Simulation summary

## uncovered (110) surface of SnO₂ with the rutile structure, ordered monolayer of the carboxylic acid C3H6O2 (R-COOH → RCOO* + H*, R = ethyl, H* on a surface anion), coverage 3.11 molecules nm⁻², 2 per surface cell
rev-vdW-DF2 results
remark: not checked against measurements; sensitive to the slab's thickness
SAM formation energy per molecule vs the unfunctionalized surface and gas-phase precursor (negative if exothermic): -2.43 eV
area-normalized reaction energy with respect to the uncoated substrate and the vapor (negative values favorable): -7.5 eV/nm²

## clean Ni(111) single-crystal surface, ordered monolayer of the thiol C11H24OS (R-SH → RS* + ½ H2, R = 11-hydroxyundecyl), coverage 5.5 molecules nm⁻², 2 per surface cell
rev-vdW-DF2 results
remark: not checked against measurements
SAM formation energy per molecule vs the unfunctionalized surface and gas-phase precursor (negative if exothermic): -2.61 eV
area-normalized reaction energy with respect to the uncoated substrate and the vapor (negative values favorable): -14.3 eV/nm²
work function Φ of the uncoated substrate: 5.37 eV

## unfunctionalized AlN(10-10), ordered monolayer of the thiol C12H10S (R-SH → RS* + H*, R = biphenyl-4-yl, H* on a surface anion), coverage 3.24 molecules nm⁻², 1 per surface cell
r²SCAN+rVV10 on rev-vdW-DF2 geometries results
remark: not checked against measurements
SAM formation energy per molecule vs the unfunctionalized surface and gas-phase precursor (negative if exothermic): -3.96 eV

## clean Ta(110) single-crystal surface, ordered monolayer of the sulfonic acid C10H5F17O3S (R-SO3H → RSO3* + ½ H2, R = 1H,1H,2H,2H-perfluorodecyl), coverage 2.61 molecules nm⁻², 1 per surface cell
rev-vdW-DF2 results
remark: not checked against measurements
SAM formation energy per molecule vs the unfunctionalized surface and gas-phase precursor (negative if exothermic): -3.13 eV
area-normalized reaction energy with respect to the uncoated substrate and the vapor (negative values favorable): -8.2 eV/nm²
work function Φ of the uncoated substrate: 5.06 eV

## bare (001)-oriented monoclinic ZrO₂ surface, ordered monolayer of the carboxylic acid C5H10O2 (R-COOH → RCOO* + H*, R = butyl, H* on a surface anion), coverage 3.73 molecules nm⁻², 1 per surface cell
r²SCAN+rVV10 on rev-vdW-DF2 geometries results
remark: not checked against measurements; the surface may rebuild to a lower form; includes a rearrangement of the surface
SAM formation energy per molecule vs the unfunctionalized surface and gas-phase precursor (negative if exothermic): -2.76 eV

## clean Cu(110) single-crystal surface, ordered monolayer of the carboxylic acid C11H5F17O2 (R-COOH → RCOO* + ½ H2, R = 1H,1H,2H,2H-perfluorodecyl), coverage 3.72 molecules nm⁻², 2 per surface cell
optB88-vdW on rev-vdW-DF2 geometries results
remark: not checked against measurements; a thicker slab binds a little more weakly
SAM formation energy per molecule vs the unfunctionalized surface and gas-phase precursor (negative if exothermic): -2.25 eV

## bare NiAl(110), ordered monolayer of the amine C10H6F17N (R-NH2 → RNH2*, R = 1H,1H,2H,2H-perfluorodecyl), 3.46 molecules per nm², 2 per cell
rev-vdW-DF2 results
remark: not checked against measurements
SAM formation energy per molecule vs the unfunctionalized surface and gas-phase precursor (negative if exothermic): -1.51 eV
area-normalized reaction energy with respect to the uncoated substrate and the vapor (negative values favorable): -5.2 eV/nm²
work function Φ of the uncoated substrate: 4.92 eV

## unfunctionalized GaN(10-10), ordered monolayer of the phosphonic acid C4H11O3P (R-PO(OH)2 → RPO3H* + H*, R = butyl, H* on a surface anion), coverage 2.43 molecules nm⁻², 2 per surface cell
optB88-vdW on rev-vdW-DF2 geometries results
remark: not checked against measurements; protons moved, so the layer isn't quite the equation's product
SAM formation energy per molecule vs the unfunctionalized surface and gas-phase precursor (negative if exothermic): -5.65 eV